wurtzite gallium(III) nitride, point defect Ag_i, charge +2, spin 1/2, about Cs symmetry, nucleus: N with 3 Ga at 1.90 to 2.01 Å and 1 Ag at 2.07 Å, with the most spin | r2SCAN on HSE06 geometries | ¹⁴N NQCC 3.50 MHz | ∫(ρ↑ − ρ↓) dV over the atom's Voronoi cell 0.550 electrons
Ge(111):H (1 H per top Ge), etch step (*Ge)SiCl3 + HF(g) + H2O(g) → *GeH + H2O(g) + SiCl3F(g) (HF breaking the last Si-Ge back bond, with H2O as the proton's relay), 1.25 nm² slab model | r2SCAN+rVV10 (remark: this method missed its lab check on barriers) | forward barrier from the adsorbed state 1.55 eV | barrier height relative to the separated reactants 0.73 eV | backward barrier from the surface-bound products 2.00 eV